Simulation summary

near-interface V_Si for SiO2 on polar-face 4H-SiC (model 3), Si-terminated (0001) 4H-SiC/SiO2 interface 1, site 5.8 Å from it on the 4H-SiC side, bonded to 4 C by HISS (remark: one site in one model; a metastable level in HSE06; the defect moves or rebonds away from this site; includes a wider rearrangement of the stack; the same calculation in HSE06 missed its lab check) → thermodynamic transition level ε(+1/-1) relative to the 4H-SiC valence band maximum 2.34 eV
vacancy on an O site with H incorporated, near the interface of Al2O3 on 4H-SiC(0001), 0.8 Å into the amorphous Al2O3 from interface 1, the Si face (0001) of 4H-SiC against Al2O3 by r²SCAN (remark: one site in one model; one charge is only metastable; the glass itself may hold the carrier; the passivant doesn't stay bonded at the defect; the same calculation in HSE06 missed its lab check) → thermodynamic transition level ε(+3/+1) relative to the 4H-SiC valence band maximum -0.22 eV, thermodynamic transition level ε(+2/+1) relative to the 4H-SiC valence band maximum -0.80 eV